Computed values

Compound  Case  Method  Remark  Co 2p3/2 core-level shift with respect to the substrate line [eV]  Initial-state Co 2p3/2 chemical shift referenced to the substrate signal [eV]  Core-hole screening contribution to the Co 2p3/2 BE shift relative to the substrate signal [eV]
bare Co(0001)  surface Co atom (bonded to 9 Co, and to Cl and Al of the adsorbate; level with the adsorbate-free surface's top heavy atom) beside intact adsorbed AlMe2Cl, coverage 1.19 per nm²  r2SCAN ΔSCF on r2SCAN+rVV10 geometries  its lab check passed, but had no case like this; partly dissociated, with a bond stretched by over 18%; at best metastable, as a reacted form is lower; about the mean of a spin-split line  -0.11  -0.20  0.09